Calculated properties

crystal; system; method; remark; activation barrier (from the adsorbed state) [eV]; transition-state energy (relative to the separated reactants) [eV]; reverse barrier (from the adsorbed products) [eV]; overall barrier (largest rise from any state to a later one, desorption included) [eV]
α-cristobalite SiO2(101) with 4.9 single Si-OH groups per nm²; "etch step (*NH)3SiF + HF(g) + NH3(g) → (*NH)2SiF2 + *NH2 + NH3(g) (HF breaking the Si-N back bond, with NH3 as the proton's relay; NH in place of three of the site's O neighbours), surface unit cell of 1.63 nm²"; ωB97M-V//r²SCAN+rVV10 with a CCSD(T) cluster correction; "r2SCAN+rVV10 missed its lab check on barriers; a higher saddle may lie on the way; the saddle covers only a later part of the step; the saddle covers only part of the step"; 0.89; -0.40; 0.62; 0.89